DFT results

r²SCAN gives a C-on-Si antisite in 3C-silicon carbide (lowest formation energy configuration for each q) (remark: not checked against measurements) a V_rel (q = 0) of -9.7 Å³, a strain derivative of the formation energy in charge state 0 under tensile biaxial strain in the (001) plane of 185 meV/% and a strain derivative of the defect formation energy under uniaxial tension along [110], charge state 0 of 98 meV/%.